C15 EuIr2
functional: r2SCAN meta-GGA
mean Bader basin volume (Eu): 16.5 Å³
mean Bader basin volume (Ir): 19.4 Å³